First-principles data

Formula, System, Theory, Remark, Result
amorphous Ta2O5 bearing 4.7 OH groups per square nanometer, -, HSE06 ΔSCF on r2SCAN+rVV10 geometries, "its lab check passed, but had no case like this; one small patch, and a learned potential made the glass; the surface is metastable, as it has a lower form", "O 1s binding energy (interior line, about 6 Å deep, referenced to the vacuum level, calibrated to one measured line) 535.32 eV"
a-HfO2 (6.7 F/nm²), "surface O atom (bonded to H and 3 Hf; 3.4 Å below the adsorbate-free surface's top heavy atom) beside reacted acetic acid (split into C2H3O2 (on Hf) and H (on O)), surface coverage 0.84 nm⁻²", PBEsol ΔSCF on r2SCAN+rVV10 geometries, "its lab check passed, but had no case like this; one small patch, and a learned potential made the glass; the surface is metastable, as it has a lower form; other products may be lower", BE(O 1s) relative to E_vac of the surface prior to adsorption (single-line experimental calibration) 537.91 eV; O 1s relative binding energy (substrate line set to zero) 2.13 eV
Mo(110)/a-Al2O3/Mo(110) stack with 6.2 extra O atoms per nm², O atom (bonded to 3 Al at 1.72 to 1.82 Å; 2.4 Å from the defect's centre; 3.5 Å into the amorphous Al2O3 from the electrode's outer plane) at an O vacancy (3.9 Å into the amorphous Al2O3 from the electrode's outer plane) in a stack, PBEsol ΔSCF on r2SCAN geometries, "atoms' shifts narrowly missed their lab check; one small model of the interface; the stack has a lower, rebuilt form; includes a wider rearrangement of the stack; the oxide's binding energies are probably too high", "O 1s CEBE (zero at EF, scale calibrated to one measured line) 532.63 eV"
pristine α-Al2O3(0001), "surface O atom (bonded to 3 Al, and to Si of the adsorbate; 0.1 Å above the adsorbate-free surface's top heavy atom; one of 3 alike) beside reacted Si2Cl6 (split into Cl5Si2 (on Al and O) and Cl (on Al)), surface coverage 0.73 nm⁻²", r2SCAN ΔSCF on r2SCAN+rVV10 geometries, "its lab check passed, but had no case like this; other products may be lower", BE(O 1s) relative to E_vac of the surface prior to adsorption (single-line experimental calibration) 536.78 eV; O 1s relative binding energy (substrate line set to zero) 1.44 eV; initial-state component of the O 1s binding energy shift with respect to the substrate line 1.56 eV; final-state relaxation term in BE(O 1s) − BE(substrate O 1s) -0.12 eV
Ir(111) (clean surface), "O atom (bonded to C, and to Ir of the surface) of intact adsorbed COS, surface coverage 0.98 nm⁻²", RPBE ΔSCF on r2SCAN+rVV10 geometries, "its lab check passed, but had no case like this; at best metastable, as a reacted form is lower", oxygen 1s electron binding energy below the Fermi level after calibration against a single experimental peak 531.38 eV
"Si0.5Ge0.5(100)-(2×1), with one H on each dimer atom", "O atom (in O2; bonded to O, and to Si of the surface; one of 2 alike) of reacted O2 (inserted into a surface Si-Si bond), coverage 0.82 per nm²", HSE06 ΔSCF on r2SCAN+rVV10 geometries, "one random arrangement of the alloy; other products may be lower; less sure, as electrons probably drifted into a level that the hole pulls down", BE(O 1s) relative to E_vac of the surface prior to adsorption (single-line experimental calibration) 536.48 eV
"Si(100)-(2×1), with one OH and one H on each dimer, and every OH on the same side of the row", "O atom (in C3H7O; bonded to C, and to Si of the surface) of reacted acetone (turned into C3H7O (with H from the slab, on Si)), coverage 0.85 per nm²", PBEsol ΔSCF on r2SCAN+rVV10 geometries, other products may be lower, BE(O 1s) relative to E_vac of the surface prior to adsorption (single-line experimental calibration) 535.88 eV
"hydroxylated MgO(111), with 13.1 bridging OH per nm²", "surface O atom (bonded to 3 Mg, and to Hf of the adsorbate; 0.1 Å above the adsorbate-free surface's top heavy atom) beside the adsorbed product of the step O-H* + Hf(NMe2)4 → O-Hf(NMe2)3* + HNMe2, coverage 1.09 per nm²", HSE06 ΔSCF on r2SCAN+rVV10 geometries, "its lab check passed, but had no case like this; the product may have lower forms", BE(O 1s) relative to E_vac of the surface prior to adsorption (single-line experimental calibration) 531.81 eV; O 1s relative binding energy (substrate line set to zero) -0.28 eV
α-cristobalite SiO2 (101) with silanol number αOH = 4.9 nm⁻² (single silanols), "surface O atom (bonded to H and Si, and to Al of the adsorbate; 0.1 Å above the adsorbate-free surface's top heavy atom) beside intact adsorbed AlMe3, surface coverage 0.61 nm⁻²", r2SCAN ΔSCF on r2SCAN+rVV10 geometries, "its lab check passed, but had no case like this", BE(O 1s) relative to E_vac of the surface prior to adsorption (single-line experimental calibration) 539.50 eV; O 1s relative binding energy (substrate line set to zero) 1.52 eV; initial-state component of the O 1s binding energy shift with respect to the substrate line 1.19 eV; final-state relaxation term in BE(O 1s) − BE(substrate O 1s) 0.33 eV
Ru(0001) surface with a 1/4 ML p(2×2) oxygen adlayer in hcp hollow sites, "surface O atom (bonded to Ru, and to Si of the adsorbate; 0.9 Å above the adsorbate-free surface's top heavy atom) beside reacted SiBr4 (split into Br2Si (on O and Ru) and 2 × Br (on Ru)), surface coverage 0.99 nm⁻²", RPBE ΔSCF on r2SCAN+rVV10 geometries, "its lab check passed, but had no case like this; other products may be lower", oxygen 1s electron binding energy below the Fermi level after calibration against a single experimental peak 529.24 eV
"amorphous Si3N4 (NH2: 4.3 nm⁻², NH: 4.3 nm⁻²)", "O atom (bonded to O, and to Si of the surface) of intact adsorbed O3, surface coverage 0.86 nm⁻²", HSE06 ΔSCF on r2SCAN+rVV10 geometries, "its lab check passed, but had no case like this; one small patch, and a learned potential made the glass; the surface is metastable, as it has a lower form; at best metastable, as a reacted form is lower; less sure, as electrons probably drifted into a level that the hole pulls down", BE(O 1s) relative to E_vac of the surface prior to adsorption (single-line experimental calibration) 536.64 eV
hydroxylated hexagonal La2O3(0001) surface at a coverage of 10.0 OH nm⁻², "surface O atom (bonded to H and 2 La, and to Hf of the adsorbate; donating an H bond to O; 0.1 Å above the adsorbate-free surface's top heavy atom; one of 2 alike) beside the adsorbed product of the step O-H* + HfCl4 → O-HfCl3* + HCl, surface coverage 0.83 nm⁻²", PBEsol ΔSCF on r2SCAN+rVV10 geometries, "its lab check passed, but had no case like this; one of several forms of this termination; the surface is metastable, as it has a lower form; the product may have lower forms; a little less sure, as it converged slowly", BE(O 1s) relative to E_vac of the surface prior to adsorption (single-line experimental calibration) 534.74 eV